First-principles data

With MACE-MPA-0 (machine-learned potential), we obtain for RbLiZnO2 (space group C2/m) a Hill-averaged shear modulus GH of 18.36 GPa, a Young's modulus (Voigt–Reuss–Hill average) of 48.83 GPa and a Poisson's ratio (Voigt–Reuss–Hill average) of 0.330.
With SevenNet-l3i5 (machine-learned potential), we obtain for Mo₂Ru₄CuAl (space group R3̄m) a Hill-averaged shear modulus GH of 73.68 GPa, a Young's modulus (Voigt–Reuss–Hill average) of 203.5 GPa, a C11 of 404.3 GPa, a C12 of 238.7 GPa, a C13 of 213.6 GPa and a C33 of 432.3 GPa.
Calculations on ZrNbCN (space group P3m1) with PET-OMat-S (machine-learned potential) yield a Hill-averaged shear modulus GH of 127.7 GPa, a Young's modulus (Voigt–Reuss–Hill average) of 326.3 GPa, a C11 of 446.8 GPa, a C12 of 141.1 GPa, a C13 of 132.9 GPa and a C33 of 497.6 GPa.
Calculations on CaCr₂O₆ (space group C2/m) with PET-OMat-S (machine-learned potential) yield a Hill-averaged shear modulus GH of 27.74 GPa, a Young's modulus (Voigt–Reuss–Hill average) of 68.98 GPa, a Poisson's ratio (Voigt–Reuss–Hill average) of 0.243, an isotropic aggregate VP of 5.301 km/s, a polycrystalline transverse sound velocity of 3.088 km/s and a ΘD (elastic) of 411.5 K.